Calculated properties

Q: What does WC give for CMoNTi in P4/mmm, tetragonal?
A: The near-Fermi-level density of states (DOS, window half-width ≈ 0.2 eV) is 0.527 states/eV per atom and the mean Fermi velocity ⟨v_F⟩ is 5.951 10⁵ m/s.

Q: What does r2SCAN+rVV10 give for ScCo2Ga4 in R-3m (on the lattice of ScIr2Ga4)?
A: The near-Fermi-level density of states (DOS, window half-width ≈ 0.2 eV) is 0.595 states/eV per atom.

Task: estimate the BLYP result for Ca3BiO6 in R-3 (on the lattice of Sr3BiO6).
Answer: near-Fermi-level density of states (DOS, window half-width ≈ 0.2 eV) 1.506 states/eV per atom

Task: estimate the HSE result for Au2Nb in P6/mmm, hexagonal ((11-20)-plane biaxial strain: -4.5%).
Answer: near-Fermi-level density of states (DOS, window half-width ≈ 0.2 eV) 0.202 states/eV per atom

Task: estimate the LAK result for Ir3Y2Zr in P4/mmm, tetragonal ((001)-plane biaxial strain: -1%) (remark: doubtful).
Answer: near-Fermi-level density of states (DOS, window half-width ≈ 0.2 eV) 0.347 states/eV per atom

Task: estimate the rev-vdW-DF2 result for S2Te4Zr3 in P3m1, trigonal.
Answer: near-Fermi-level density of states (DOS, window half-width ≈ 0.2 eV) 0.275 states/eV per atom

Q: What does r²SCAN give for AuCu2GaHf4 in R-3m, rhombohedral?
A: The near-Fermi-level density of states (DOS, window half-width ≈ 0.2 eV) is 0.833 states/eV per atom, the Hill shear modulus is 31.63 GPa, the Hill Young's modulus E_H is 88.33 GPa, the stiffness matrix element C11 is 195.8 GPa, the stiffness matrix element C12 is 124.2 GPa and the stiffness matrix element C13 is 106.0 GPa.

Task: estimate the BEEF-vdW result for Ti2CrIr2NiAl2 in P-4m2 (on the lattice of Ti2CrIr2NiGa2).
Answer: near-Fermi-level density of states (DOS, window half-width ≈ 0.2 eV) 0.552 states/eV per atom, spin polarisation of the electronic states near the Fermi level -30.74 % and highest spin magnetic moment among all atomic sites 1.616 μB

Task: estimate the optB88-vdW result for BaO6Sc2Sn in P4/mmm, tetragonal.
Answer: near-Fermi-level density of states (DOS, window half-width ≈ 0.2 eV) 0.716 states/eV per atom

Q: What does GGA-PBEsol give for FeHfNi6 in P4/mmm, tetragonal (ε_[001] = +2%, uniaxial)?
A: The near-Fermi-level density of states (DOS, window half-width ≈ 0.2 eV) is 0.577 states/eV per atom, the spin polarisation of the electronic states near the Fermi level is -36.18 %, the highest spin magnetic moment among all atomic sites is 3.037 μB, the strain energy is 2.291 meV per atom and the uniaxial normal stress (compression negative) is 3.366 GPa.

Q: What does LDA give for Cu3V in P63/mmc, hexagonal (at the lattice parameters of VPd3)?
A: The near-Fermi-level density of states (DOS, window half-width ≈ 0.2 eV) is 1.089 states/eV per atom, the spin polarisation of the electronic states near the Fermi level is 31.69 % and the highest spin magnetic moment among all atomic sites is 1.697 μB.

Task: estimate the GGA-PBEsol result for LuSnZn in P63/mmc, hexagonal.
Answer: near-Fermi-level density of states (DOS, window half-width ≈ 0.2 eV) 0.416 states/eV per atom